First-principles data

At the HSE level, the O-Si⁴⁺-O pathway for silicon migration around site 110 in glassy SiO₂ (model B, θ(Si-O-Si) = 144° and 135°) shows a formation energy relative to the atom in crystalline Si of 4.95 eV, an energy change in the hop of -1.20 eV and a migration barrier of 0.1 eV.